{"formula": "non-crystalline SiO2 with 4.1 surface OH groups per square nanometer", "case": "reaction O-H* + AlMe2(OiPr) → O-AlMe2* + iPrOH (AlMe2(OiPr) = isopropoxodimethylaluminium) at a full inhibitor layer of (dimethylamino)trimethylsilane (bound by SiMe3(NMe2) + H* → SiC3H9* + C2H7N; 2.8 per nm²), less one molecule per cell,, 10 Pa gas pressure, 1.45 nm² cell", "xc": "transition-state theory on rev-vdW-DF2//r2SCAN+rVV10", "remark": "not checked against measurements; one patch of a glass that a learned potential made; the slab has a lower form; with estimated vibrations", "Ea,des of the gaseous product at 250 °C (Arrhenius) [eV]": 0.48, "log10 of the rate coefficient for desorption of the gaseous product in s⁻¹ at 250 °C": 12.4}
{"formula": "reduced-density amorphous InGaZnO4 (ρ = 4.75 g cm⁻³)", "case": "O atom (bonded to 2 In and 1 Ga; 2.79 Å from the defect) at interstitial H (charge -1; as H on metal; nearest metals Ga at 1.5 Å, In at 3.0 Å, Ga at 3.2 Å, Ga at 3.4 Å and Ga at 3.5 Å)", "xc": "r2SCAN meta-GGA", "remark": "not checked against measurements; a learned potential made the glass; usually not the lowest form at this charge; without the cell's charged background, about 0.2 eV higher per unit of positive charge; with the core hole its sign may differ", "initial-state contribution to the O 1s binding energy shift from the average over O atoms in the defect-free film [eV]": -0.14, "initial-state chemical shift of the O 1s XPS binding energy from the same atom's defect-free value [eV]": 0.22}